trigonal Mn4Ga2GeC (P-3m1, No. 164) | SevenNet-l3i5 (machine-learned potential) | elastic tensor component C44 67.86 GPa | Poisson's ratio νH in the Hill approximation 0.299 | vL (polycrystal) 4.449 km/s | S-wave velocity of the polycrystalline material 2.381 km/s | θD^el 341.1 K
tetragonal Rh3Mg2In (P4/mmm, No. 123) | SevenNet-0 (machine-learned potential) | elastic tensor component C44 65.93 GPa | Poisson's ratio νH in the Hill approximation 0.348 | vL (polycrystal) 4.962 km/s | S-wave velocity of the polycrystalline material 2.393 km/s | θD^el 319.1 K
Ta2NbAl5 (I4/mmm) | PET-OMAD-S (machine-learned potential) | elastic tensor component C44 91.50 GPa | Poisson's ratio νH in the Hill approximation 0.258
cubic Li2MoSe4 (Fd-3m, No. 227) | PBEsol+U | elastic tensor component C44 11.44 GPa | Poisson's ratio νH in the Hill approximation 0.312 | vL (polycrystal) 3.337 km/s | S-wave velocity of the polycrystalline material 1.745 km/s | θD^el 205.4 K